DFT results

compound, space group, system, theory, result, experiment
InAl2Sb3, Imm2, -, GGA-PBEsol, lowest optical phonon at the zone centre (negative if imaginary) 47.29 cm⁻¹; mean lattice thermal conductivity at 300 K 14.94 W/(m K); mean lattice thermal conductivity at 300 K with a single isotope of each element 15.05 W/(m K), -
Lu₃FeSb, P4/mmm, at the lattice parameters of La₃FeSb, r2SCAN meta-GGA, lowest optical phonon at the zone centre (negative if imaginary) -32.08 cm⁻¹, -
BaCaAu₂Ag₂, P3̄m1, under 2 GPa pressure, GGA-PBEsol, lowest optical phonon at the zone centre (negative if imaginary) 53.57 cm⁻¹, -
Cr₆PdPtN₂, Fm3̄m, applied [001]–[110] shear of +4.5%, r2SCAN meta-GGA, lowest optical phonon at the zone centre (negative if imaginary) 103.5 cm⁻¹, -
2H-Si, -, uniaxial [0001] strain of +1%, r2SCAN meta-GGA, lowest optical phonon at the zone centre (negative if imaginary) 113.6 cm⁻¹; mean lattice thermal conductivity at 300 K 126.0 W/(m K); lattice thermal conductivity across the c axis at 300 K 131.0 W/(m K); lattice thermal conductivity along the c axis at 300 K 115.9 W/(m K); mean lattice thermal conductivity at 300 K with a single isotope of each element 134.3 W/(m K), "unstrained Si (diamond cubic, Fd-3m): thermal conductivity = 150 W/(m K) (300 K); unstrained Si (diamond, Fd-3m): thermal conductivity = 1.48 W/(cm K) (300 K); unstrained Si (fcc, Fd-3m): thermal conductivity = 148 W/(m K) (298 K)"
wolframite-type InVO₄, P2/c, -, r2SCAN meta-GGA, lowest optical phonon at the zone centre (negative if imaginary) 92.89 cm⁻¹; mean electronic relative permittivity 6.139; long-wavelength refractive index (mean over directions) 2.478, -
Pd₂CuSn₄, R3̄m, applied [0001]–[11̄00] shear of +3.6%, r2SCAN meta-GGA, lowest optical phonon at the zone centre (negative if imaginary) 48.19 cm⁻¹, -
MgLa₂TiO₆, C2/m, uniaxial [001] strain of -1.2%, r2SCAN meta-GGA, lowest optical phonon at the zone centre (negative if imaginary) 82.88 cm⁻¹; mean electronic relative permittivity 4.846; long-wavelength refractive index (mean over directions) 2.201, -
L12 MnNi3, Pm-3m, +2% uniaxial strain along [001], PET-OMat-S (machine-learned potential), lowest optical phonon at the zone centre (negative if imaginary) 203.4 cm⁻¹, -
TaO, R3̄m, -, HSE06 hybrid DFT, lowest optical phonon at the zone centre (negative if imaginary) 200.9 cm⁻¹, -
BaHSBr, P63mc, -, r2SCAN meta-GGA, lowest optical phonon at the zone centre (negative if imaginary) 38.98 cm⁻¹; mean electronic relative permittivity 3.086; long-wavelength refractive index (mean over directions) 1.757; birefringence (extraordinary less ordinary index) -0.072, -
CsCl-type TiRu, -, applied [001]–[110] shear of +2.25%, r2SCAN meta-GGA, lowest optical phonon at the zone centre (negative if imaginary) 222.1 cm⁻¹, -
Sn₆SiC, P3m1, +1.5% equibiaxial strain in (0001), r2SCAN meta-GGA, lowest optical phonon at the zone centre (negative if imaginary) 29.46 cm⁻¹, -
ordered Sr₂Sb₀.₅As₀.₅, P4/mmm, -, HSE06 hybrid DFT, lowest optical phonon at the zone centre (negative if imaginary) 56.66 cm⁻¹, -
ScZrBi, P4/nmm, -, MACE-MPA-0 (machine-learned potential), lowest optical phonon at the zone centre (negative if imaginary) 57.71 cm⁻¹, -
Zn2SnSiAs4, I-4, -, r2SCAN meta-GGA, lowest optical phonon at the zone centre (negative if imaginary) 72.86 cm⁻¹; mean lattice thermal conductivity at 300 K 15.05 W/(m K); lattice thermal conductivity across the c axis at 300 K 15.04 W/(m K); lattice thermal conductivity along the c axis at 300 K 15.07 W/(m K); mean lattice thermal conductivity at 300 K with a single isotope of each element 15.54 W/(m K), -